Computed values

Task: estimate the DFT-r2SCAN result for Si on Ru's site in amorphous Ru72B28 (mean over sites) (remark: not checked against measurements; a learned potential made the glass; some hops differ from the host atom's; sites were chosen for an easy hop of the host's atom).
Answer: binding energy to a neighbouring Ru vacancy (positive if they attract) 0.11 eV